Calculated properties

## the gas-phase dissociative ionization e⁻ + La(iPr-fmd)2 → La(iPr-fmd)⁺ (rearranged) + iPr-fmd + 2 e⁻, iPr-fmd: N,N'-diisopropylformamidinato
PBE0-D3(BJ)//ωB97X-D3(BJ) results
remark: not checked against measurements
0 K thermochemical threshold energy: 9.15 eV

## the gas-phase dissociative electron attachment e⁻ + IrI(CO) → Ir(CO)⁻ + I
B2GP-PLYP-D3(BJ)//ωB97X-D3(BJ) results
remark: not checked against measurements; a ground state's spin is unsure
0 K thermochemical threshold energy: 0.74 eV

## gas-phase dissociative ionization e⁻ + GaMe2(NSi2H6) → GaMe(NSi2H6)⁺ + CH3 + 2 e⁻
B2GP-PLYP-D3(BJ)//ωB97X-D3(BJ) results
remark: not checked against measurements
0 K thermochemical threshold energy: 9.38 eV

## the gas-phase dissociative ionization e⁻ + ZrO(OH)2 → ZrO(OH)⁺ + OH + 2 e⁻
r2SCAN-D4//ωB97X-D3(BJ) results
remark: not checked against measurements
0 K thermochemical threshold energy: 11.79 eV

## gas-phase dissociative ionization e⁻ + Al(OMe)3 → Al(OMe)2⁺ + OCH3 + 2 e⁻
ωB97M-V//ωB97X-D3(BJ) results
remark: not checked against measurements
0 K thermochemical threshold energy: 11.64 eV

## gas-phase dissociative ionization e⁻ + ZnH(OtBu) → Zn(OtBu)⁺ + H + 2 e⁻
B2GP-PLYP-D3(BJ)//ωB97X-D3(BJ) results
remark: not checked against measurements
0 K thermochemical threshold energy: 11.34 eV

## gas-phase dissociative ionization e⁻ + SiMe2(OH)2 → SiMe2(OH)⁺ + OH + 2 e⁻
CCSD(T)//ωB97X-D3(BJ) results
remark: not checked against measurements
0 K thermochemical threshold energy: 11.98 eV

## dipolar dissociation (DD) channel e⁻ + GeF(OH)₃ → [OH]⁻ + [GeF(OH)₂]⁺ + e⁻ (gas phase)
CCSD(T)//ωB97X-D3(BJ) results
remark: not checked against measurements
0 K thermochemical threshold energy: 11.15 eV

## the gas-phase ion-pair formation e⁻ + BCl2(NEt2) → BCl(NEt2)⁺ + Cl⁻ + e⁻
ωB97M-V//ωB97X-D3(BJ) results
remark: not checked against measurements
0 K thermochemical threshold energy: 7.67 eV

## gas-phase DEA reaction ScI₂(OH) + e⁻ → ScI(OH) + I⁻
CCSD(T)//ωB97X-D3(BJ) results
remark: not checked against measurements
0 K thermochemical threshold energy: 0.87 eV

## gas-phase dissociative electron attachment e⁻ + SiMe2(SiH3) → SiMe(SiH3) + CH3⁻
r2SCAN-D4//ωB97X-D3(BJ) results
remark: not checked against measurements
0 K thermochemical threshold energy: 3.09 eV

## gas-phase dissociative electron attachment e⁻ + BMe2(AsH3) → BMe(AsH3) + CH3⁻
PBE0-D3(BJ)//ωB97X-D3(BJ) results
remark: not checked against measurements; a ground state's spin is unsure; the neutral has a lower form
0 K thermochemical threshold energy: 3.97 eV

## the gas-phase dissociative electron attachment e⁻ + MoCp(CO)(NO) → MoCp(CO)⁻ + NO
r2SCAN-D4//ωB97X-D3(BJ) results
remark: not checked against measurements; a ground state's spin is unsure
0 K thermochemical threshold energy: 2.82 eV

## gas-phase dissociative ionization e⁻ + GeMe2(OMe) → GeMe2 + OCH3⁺ (rearranged) + 2 e⁻
CCSD(T)//ωB97X-D3(BJ) results
remark: not checked against measurements; a structure keeps a stray imaginary mode
0 K thermochemical threshold energy: 9.87 eV

## the gas-phase ion-pair formation e⁻ + SnF4(PMe3) → SnF4⁻ + PMe3⁺ + e⁻
ωB97M-V//ωB97X-D3(BJ) results
remark: not checked against measurements
0 K thermochemical threshold energy: 6.70 eV

## gas-phase dissociative electron attachment e⁻ + Ru(CO)4(OH2) → Ru(CO)3(OH2)⁻ (as loosely held pieces) + CO
ωB97M-V//ωB97X-D3(BJ) results
remark: not checked against measurements
0 K thermochemical threshold energy: -0.03 eV

## gas-phase dissociative ionization e⁻ + MnCp(NH2) → MnCp⁺ + NH2 + 2 e⁻
r2SCAN-D4//ωB97X-D3(BJ) results
remark: not checked against measurements
0 K thermochemical threshold energy: 9.95 eV

## gas-phase dissociative electron attachment e⁻ + 1,3-C4F6 → CF2CFCFCF + F⁻, parent molecule: hexafluoro-1,3-butadiene
B2GP-PLYP-D3(BJ)//ωB97X-D3(BJ) results
remark: not checked against measurements
0 K thermochemical threshold energy: 2.08 eV

## the gas-phase dissociative electron attachment e⁻ + CFCl2I → CCl2I + F⁻
B2GP-PLYP-D3(BJ)//ωB97X-D3(BJ) results
remark: not checked against measurements
0 K thermochemical threshold energy: 0.94 eV

## dissociative electron capture by gaseous CHClI₂ to give CClI₂⁻ and atomic hydrogen
CCSD(T)//ωB97X-D3(BJ) results
remark: not checked against measurements
0 K thermochemical threshold energy: 1.52 eV

## dissociative (e, 2e) ionisation of an isolated Mo(allyl) molecule into a singly charged molybdenum cation and neutral allyl
B2GP-PLYP-D3(BJ)//ωB97X-D3(BJ) results
remark: not checked against measurements
0 K thermochemical threshold energy: 8.98 eV

## the gas-phase dissociative ionization e⁻ + ReH2 → ReH⁺ + H + 2 e⁻
ωB97M-V//ωB97X-D3(BJ) results
remark: not checked against measurements; a ground state's spin is unsure
0 K thermochemical threshold energy: 10.09 eV

## reaction VF₅(g) + e⁻ → VF₄⁺(g) + F(g) + 2e⁻
B2GP-PLYP-D3(BJ)//ωB97X-D3(BJ) results
remark: not checked against measurements
0 K thermochemical threshold energy: 13.04 eV

## gas-phase dissociative electron attachment e⁻ + Al(OiPr)2 → Al(OiPr) + OiPr⁻
B2GP-PLYP-D3(BJ)//ωB97X-D3(BJ) results
remark: not checked against measurements
0 K thermochemical threshold energy: 1.08 eV